First-principles data

| crystal | symmetry | system | method | remark | surface energy γ [J/m²] |
|---|---|---|---|---|---|
| MgSn4Te5 | R-3m | (11-20) surface, 4.4 Å film | HSE06 | doubtful: it includes the strain energy of another functional's geometry | 0.12 |